Computed values

Q: What does r²SCAN give for Sr3Cu4Al4 (space group I-43m)?
A: The permittivity at 633 nm (ε1) is -5.8 and the permittivity at 633 nm (ε2) is 20.